Computed values

Within PBEsol, WInO4 in Cmmm is found to have an incompressibility of 200 GPa.